* Sr2ZrAlO6 (space group Fm-3m), substitutional tungsten on the zirconium site, 1-in-4 replacement: LDA (remark: doubtful: it includes the strain energy of another functional's geometry) substitution energy -1.25 eV